{"formula": "gaseous Mo(NtBu)2(NH2)2", "case": "name: diamidobis(tert-butylimido)molybdenum", "xc": "ωB97X-D3(BJ)", "min. Mo-N distance (centre to ligand) [Å]": 1.724, "longest Mo(center)–N(ligand) distance [Å]": 1.962, "narrowest N–Mo–N angle [degrees]": 107, "largest nitrogen–molybdenum–nitrogen bond angle [degrees]": 114}
{"formula": "gaseous Mo(NtBu)2Br2⁻", "case": "doublet, anion of: dibromobis(tert-butylimido)molybdenum", "xc": "ωB97X-D3(BJ)", "min. Mo-N distance (centre to ligand) [Å]": 1.733, "longest Mo(center)–N(ligand) distance [Å]": 1.753, "center-to-ligand Mo-Br separation [Å]": 2.532, "θ(Br–Mo–Br) [degrees]": 96, "smallest angle subtended at molybdenum by its bromine and nitrogen neighbours [degrees]": 110, "maximum Br–Mo–N valence angle [degrees]": 113}